* Ag2BaSnSe4 (100) (I222)/Si3Ge (112) (P-4m2) [diamond structure (110)] stack: r2SCAN+rVV10 work of interfacial separation 1.25 J/m2, shortest interatomic distance across the interface 2.25 angstrom, dipole-induced potential shift at the interface -0.159 eV